First-principles data

Crystal	Symmetry	System	Theory	Lattice parameter a [angstrom]	c-axis length [angstrom]	Mean dopant–neighbour distance over the 4 closest atoms [angstrom]	per-atom volume change ΔV/V_0 [%]
Zn₅CdTe₆	R3	Al on the Zn site (Al(Zn)) (site 3 of 3), substitution level 1/20	r2SCAN	7.588	21.55	2.661	0.826